DFT results

Ni substituting for Al at the Σ3 (111)[1-10] symmetric tilt grain boundary in CsCl-type NiAl, substituting on the most compressed Al site, one antisite atom per 0.57 nm² by r²SCAN (remark: not checked against measurements) → segregation energy from a substitutional site in bulk NiAl (negative if bound) -0.08 eV
S replacing Al at the coincidence interface between NiAl(110) and Ru(0001), area per solute 0.93 nm², surface cell ratio 8:15, relative rotation 30°, residual Ru strain -0.2% / -2.2% by r²SCAN (remark: not checked against measurements; an idealized interface, with no sites tried inside the Ru) → segregation energy from a substitutional site in bulk NiAl (negative if bound) (most stable site) -0.99 eV
S substituting for Ni at the coincidence interface of NiAl(110) with two sheets of graphene, substituting on the most open Ni site, one solute atom per 1.04 nm², matched at 9:20 surface cells, rotated by 30°, graphene strained by 0.8% and -1.2% by r2SCAN+rVV10 (remark: not checked against measurements; an idealized interface, with no sites tried inside the graphene; the solute relaxes over 1 Å off that site) → segregation energy from a substitutional site in bulk NiAl (negative if bound) -3.09 eV
Si substituting for Ni at the coincidence interface of NiAl(110) with Ta-terminated WC-type TaN(0001), substituting on the most open Ni site, one solute atom per 1.51 nm², matched at 13:20 surface cells, rotated by 16.1°, TaN strained by 1.5% and -0.6% by r²SCAN (remark: not checked against measurements; an idealized interface, with no sites tried inside the TaN) → segregation energy from a substitutional site in bulk NiAl (negative if bound) -1.07 eV